compound; space group; method; remark; result
YScIn2N4; P4mm, tetragonal; DFT-LDA; doubtful: it includes the strain energy of another functional's geometry; E_form -1.06 eV per atom
HfTi2Li3; P4/mmm, tetragonal; N12-SX; -; max. atomic spin moment ms 0.945 μ_B
YMoGe; P4/nmm, tetragonal; r2SCAN meta-GGA; without LO-TO splitting; ω_max(Γ) 253 cm⁻¹
ZrTaV2Ge2; P4mm; SG4; -; E_form -0.62 eV per atom